{"formula": "AlSr2Ge3", "sg": "Pnma", "xc": "DFT (PBEsol)", "G [GPa]": 29, "Young's modulus [GPa]": 72}